Calculated properties

With PBEsol, we obtain for neutral B(i) in HfTa5C5 (C2/m) (33-atom cell, from the pure elements) a formation enthalpy of -1.20 eV.

With vdW-DF-cx, we obtain for a neutral Ge vacancy in SnGe2Si5 (I-42m) (32-atom cell, from the pure elements) (remark: doubtful: it includes the strain energy of another functional's geometry) a formation enthalpy of 3.20 eV.

With SevenNet-l3i5 (machine-learned potential), we obtain for neutral V(Y) in YCo3Cu2 (P6/mmm) (36-atom cell, from the pure elements) a formation enthalpy of 3.69 eV.

With PBEsol, we obtain for neutral Mo(Ta) (site 1 of 2) in Ta2MoAlN2 (P4/nmm) (48-atom cell, from the pure elements) a formation enthalpy of 1.55 eV.

Calculations on neutral V(Br) (site 6 of 6) in CsAg3Br6 (P1) (30-atom cell, from the pure elements) with r2SCAN+D3(BJ)-ATM yield a formation enthalpy of 0.60 eV.

With r2SCAN+SOC, we obtain for neutral V(N) (next to 2 Ti and 4 W) in TiW3N4 (Imm2) (32-atom cell, from the pure elements) (remark: doubtful: it includes the strain energy of another functional's geometry) a formation enthalpy of 2.20 eV.

Calculations on neutral He(i) in TiAl3 (P63/mmc) (48-atom cell, Al-rich) with PBEsol yield a formation enthalpy of 3.22 eV.

Calculations on a neutral Ga vacancy in MnRuFeGa (R3m) (32-atom cell, from the pure elements) with SevenNet-l3i5 (machine-learned potential) yield a formation enthalpy of 1.82 eV.

Calculations on neutral Ba(i) in BaRhPd2Ga4 (R-3m) (32-atom cell, from the pure elements) with HSE06 (remark: doubtful: it includes the strain energy of another functional's geometry) yield a formation enthalpy of 3.37 eV.

Calculations on neutral As(i) in Pb2AsI (R3m) (28-atom cell, from the pure elements) with PET-MAD-S 1.6 (machine-learned potential) yield a formation enthalpy of 1.08 eV.

Calculations on neutral V(Co) (site 1 of 2) in MgCo (Fd-3m) (24-atom cell, Co-rich) with TM (remark: doubtful: it includes the strain energy of another functional's geometry) yield a formation enthalpy of 1.60 eV.

Calculations on neutral V(Si) (site 3 of 3) in Sn3Ge2Si3 (P3m1) (32-atom cell, from the pure elements) with vdW-DF3-opt1 (remark: doubtful: it includes the strain energy of another functional's geometry) yield a formation enthalpy of -0.46 eV.